- amorphous In-Ga-Zn oxide (In:Ga:Zn = 1:3:2), Ga atom (bonded to 4 O; 3.16 Å from the defect) at an O vacancy with one H 3.9 Å away (charge -1; as H on metal; the missing O was bonded to 1 Ga and 3 Zn; the metals nearest to the vacant site are Ga at 1.6 Å, Zn at 1.6 Å, Ga at 2.0 Å, Ga at 3.2 Å and Ga at 3.3 Å): DFT (r2SCAN) (remark: such values missed their lab check; a learned potential made the glass; it may ionize in a larger cell; metals trap two of the electrons, and in HSE06 such forms are almost never as stable as charge +1; the sign means little, as η is near 1) ⁷¹Ga NMR quadrupolar coupling parameter C_Q -9.8 MHz, quadrupolar asymmetry parameter ηQ 0.91
- surface reaction cyclo[CH(O)CH2CH2CHCHCH2CH2CH](ads) → cyclo[CCH(O)CH2CH2CHCHCH2CH2](ads) + H(ads) on Rh(100): optB88-vdW//rev-vdW-DF2 (remark: not checked against measurements) reaction energy with each species adsorbed separately -0.65 eV
- strontium-doped Hf0.5Zr0.5O2 in the polar Pca2_1 phase, Sr on 3.12% of cation sites with compensating V_O on 1.56% of O sites, uniform switching with polar-spacer interchange, (111) film, ε_biax = -2%, one quasirandom Zr16Hf15SrO63 cell: HSE06 on r2SCAN+rVV10 geometries calculated bandgap (at the transition state) 5.33 eV
- clean monoclinic HfO2(001) surface, Cl atom (bonded to Cl, and to O and Hf of the surface) of intact adsorbed Cl2, adsorbed at an areal density of 0.95/nm²: r2SCAN+rVV10 (remark: the surface is metastable, as it has a lower form; partly dissociated, with a bond stretched by over 18%; at best metastable, as a reacted form is lower; a bond of the surface opens) length of the Cl–Cl bond 2.39 Å, Cl–O(surf) bond length 1.89 Å, Cl–Hf(surf) bond length 2.92 Å, height h above the top non-H atom of the adsorbate-free slab 1.1 Å
- N2H4* → 2 NH2* step on Ru(10-15) bearing an adlayer of 8.9 NH/nm², slab cell with a surface area of 1.35 nm²: harmonic transition-state theory on r2SCAN+rVV10//rev-vdW-DF2 (remark: the same calculation in rev-vdW-DF2 missed its lab check on clean surfaces' barriers; the layer rearranges into a higher form than its reference, and a lower one may exist; any barrier to entering the layer is left out) log₁₀ of the reaction probability per gas-surface collision at 300 °C, without blocking by the layer 0.0
- interstitial H near the interface of amorphous Al2O3 on ZnO(11-20), site in a-Al2O3 at 1.9 Å from interface no. 1, bound to 1 O in the +1 state and to 1 Al in the -1 state: DFT (r2SCAN) (remark: one site in one model; the same calculation in HSE06 missed its lab check) Hubbard U of the defect level, U_eff, with q = 0 as the middle charge state -3.46 eV
- a-InGaO (In:Ga = 3:1), O atom (bonded to 4 In at 2.15 to 2.28 Å), defect-free quenched configuration #6: DFT (r2SCAN) (remark: such values missed their lab check; a learned potential made the glass) ¹⁷O C_Q 2.98 MHz, quadrupolar asymmetry parameter ηQ 0.48
- N_O defect near the interface between amorphous HfO2 and the amorphous InGaZn4O7 beneath it, mixed Ga/Zn coordination (1 Ga, 2 Zn), 4.0 Å inside a-InGaZn4O7 from interface 2: HISS (remark: one site in one model; a metastable level in HSE06; not converged with the cell's size; the same calculation in HSE06 missed its lab check) thermodynamic transition level ε(+3/+2) relative to the valence band maximum of amorphous InGaZn4O7 1.25 eV